When Ga3Ta5 (space group I4/mcm) is calculated with r2SCAN, the avg. Im ε_inter for λ from 800 to 2500 nm is 36. When Hf6IrSn2 (space group P-62m) is calculated with r2SCAN, the avg. Im ε_inter for λ from 800 to 2500 nm is 26. When B7RhSc3 (space group Cmcm) is calculated with r2SCAN, the avg. Im ε_inter for λ from 800 to 2500 nm is 25. We ran r2SCAN on GeIn2Sr3 (space group Cmcm) and found that its avg. Im ε_inter for λ from 800 to 2500 nm is 12.